* YRuO3 (Pnma): r2SCAN formation energy -2.45 eV per atom